Calculated properties

We ran PBE on Zr2CN (C2/m) and found that its volume is 12.6 Å³/atom.